Simulation summary

Within TASK, GaCa2Se4 (#14) is found to have an effective mass of electrons of 0.49 mₑ.